Simulation summary

Within r2SCAN+rVV10, the La_Al (q = 0) defect in Ca₂LaAlN (P4/mmm, #123) (30-atom cell, from the pure elements) is found to have a formation energy E_f of 2.38 eV.
The Ag_Pd (q = 0) defect in Sr₅Pd₂Ag (Fmmm, #69) (32-atom cell, from the pure elements) was studied in DFT-r2SCAN, where its formation energy E_f equals 0.82 eV.
Within DFT-r2SCAN, the V_Sb (q = 0) defect (site 1 of 6) in Ga₇PSb₆ (P1, #1) (28-atom cell, from the pure elements) is found to have a formation energy E_f of 3.12 eV.
The V_Al (q = 0) defect in CaMgZn₂Al (I4̄m2, #119) (25-atom cell, from the pure elements) was studied in DFT-PBEsol, where its formation energy E_f equals 1.43 eV.
Within optB88-vdW, the Zrᵢ (q = 0) defect in Zr₂AuZn (I4/mmm, #139) (32-atom cell, from the pure elements) (remark: doubtful: it includes the strain energy of another functional's geometry) is found to have a formation energy E_f of 2.97 eV.
Within DFT-PBEsol, the V_Se (q = 0) defect (next to 4 Zn) in HgZn₃S₃Se (R3m, #160) (48-atom cell, from the pure elements) is found to have a formation energy E_f of 3.48 eV.
The V_Hf (q = 0) defect (next to 5 Hf, 1 Nb and 8 Zn) in Hf₄NbZn₅ (P4/mmm, #123) (40-atom cell, from the pure elements) was studied in mBEEF (remark: doubtful: it includes the strain energy of another functional's geometry), where its formation energy E_f equals 1.84 eV.
The V_Cd (q = 0) defect (next to 2 F and 4 O) in Cd₅B₃O₉F (Cm, #8) (36-atom cell, from the pure elements) was studied in DFT-PBEsol, where its formation energy E_f equals 4.73 eV.
Within DFT-r2SCAN, the V_Sn (q = 0) defect (site 2 of 3) in Ca₂RhIr₃Sn₄ (P4̄m2, #115) (30-atom cell, from the pure elements) is found to have a formation energy E_f of 2.44 eV.
The Ag_Al (q = 0) defect in AgAuAl₂O₄ (P6̄m2, #187) (32-atom cell, from the pure elements) was studied in SevenNet-l3i5+D3(BJ) (machine-learned potential), where its formation energy E_f equals 9.14 eV.
Within DFT-PBEsol, the Oᵢ (q = 0) defect in InAl₂BP₄ (R3m, #160) (32-atom cell, from the pure elements) is found to have a formation energy E_f of -3.69 eV.
Within DFT-PBEsol, a neutral Pd vacancy in V6RuPd (Pm-3) (32-atom cell, from the pure elements) is found to have a formation energy E_f of 4.08 eV.
Within DFT-r2SCAN, the Hᵢ (q = 0) defect in LaYFe₂CGe₂ (Cm, #8) (28-atom cell, from the pure elements) is found to have a formation energy E_f of -0.09 eV.
Within DFT (LDA), the Cᵢ (q = 0) defect in ZrPtIn₅ (P4/mmm, #123) (28-atom cell, from the pure elements) (remark: doubtful: it includes the strain energy of another functional's geometry) is found to have a formation energy E_f of 2.64 eV.
The P_B (q = 0) defect (site 3 of 5) in B₅N₃P₂ (R3m, #160) (40-atom cell, from the pure elements) was studied in DFT-HSE06 (remark: doubtful: it includes the strain energy of another functional's geometry), where its formation energy E_f equals 5.97 eV.
Within SevenNet-0 (machine-learned potential), the Ga_Ag (q = 0) defect in La₂AgGa₂ (C2/m, #12) (30-atom cell, from the pure elements) is found to have a formation energy E_f of -0.56 eV.
Within BEEF-vdW, the Gaᵢ (q = 0) defect in In₇GaAs₇Sb (Cm, #8) (32-atom cell, from the pure elements) (remark: doubtful: it includes the strain energy of another functional's geometry) is found to have a formation energy E_f of 2.09 eV.
Within MACE-MPA-0 (machine-learned potential), the V_Ir (q = 0) defect in IrZnGa₄ (I4/mcm, #140) (24-atom cell, from the pure elements) is found to have a formation energy E_f of 1.96 eV.
Within vdW-DF3-opt2, the V_S (q = 0) defect (site 1 of 6) in Nb₂Pt₃S₆Se₄ (P3m1, #156) (45-atom cell, from the pure elements) (remark: doubtful: it includes the strain energy of another functional's geometry) is found to have a formation energy E_f of 2.10 eV.
Within PET-OMat-S (machine-learned potential), a neutral Mg vacancy (8-fold site) in Mg4Au3Ga (P4/mmm) (32-atom cell, from the pure elements) is found to have a formation energy E_f of 1.70 eV.
Within DFT-PBEsol, the V_Hf (q = 0) defect in ScHfPd₆ (P6₃/mmc, #194) (32-atom cell, from the pure elements) is found to have a formation energy E_f of 5.72 eV.
Within DFT-PBEsol, the V_Ti (q = 0) defect in TiTaGe (P31m, #157) (27-atom cell, from the pure elements) is found to have a formation energy E_f of 1.39 eV.
A neutral Be vacancy (site 1 of 2) in Be2H3BO5 (P1) (33-atom cell, from the pure elements) was studied in HSE06+D3(BJ) (remark: doubtful: it includes the strain energy of another functional's geometry), where its formation energy E_f equals 10.87 eV.
The Ir_Y (q = 0) defect in CaBe2Ge2-type YIr₂Si₂ (30-atom cell, from the pure elements) was studied in DFT-r2SCAN (remark: doubtful: it includes the strain energy of another functional's geometry), where its formation energy E_f equals 4.81 eV.
Within SevenNet-0 (machine-learned potential), the Te_Ag (q = 0) defect in Cs₅AgO₂Te (P4/mmm, #123) (36-atom cell, from the pure elements) is found to have a formation energy E_f of -0.89 eV.
Within PET-MAD-S 1.6 (machine-learned potential), a neutral Cu vacancy in CaCuO2 (Cmcm) (32-atom cell, from the pure elements) is found to have a formation energy E_f of 1.05 eV.
Within DFT-r2SCAN, the V_Sb (q = 0) defect (site 2 of 4) in In₄GaAsSb₄ (R3m, #160) (30-atom cell, from the pure elements) is found to have a formation energy E_f of 2.49 eV.
Within DFT (LDA), the V_Sn (q = 0) defect in PbSnS₂ (P1̄, #2) (32-atom cell, from the pure elements) (remark: doubtful: it includes the strain energy of another functional's geometry) is found to have a formation energy E_f of 1.33 eV.
Within PET-MAD-S 1.6 (machine-learned potential), the V_P (q = 0) defect (next to 2 Ga and 2 In) in In₃GaP₄ (P4̄m2, #115) (32-atom cell, from the pure elements) is found to have a formation energy E_f of 2.89 eV.
Within DFT (LDA), the v_Nb (q = 0) defect (site 2 of 2) in TaNb₂VN₄ (P3m1, #156) (32-atom cell, from the pure elements) (remark: doubtful: it includes the strain energy of another functional's geometry) is found to have a formation energy E_f of 4.33 eV.
Within PBEsol+D3(BJ), a neutral In interstitial in RbHg2InTe4 (I222) (32-atom cell, from the pure elements) (remark: doubtful: it includes the strain energy of another functional's geometry) is found to have a formation energy E_f of 0.17 eV.
The Si_Ti (q = 0) defect in HfTiSi₄ (Pmma, #51) (48-atom cell, from the pure elements) was studied in DFT-PBEsol, where its formation energy E_f equals 4.30 eV.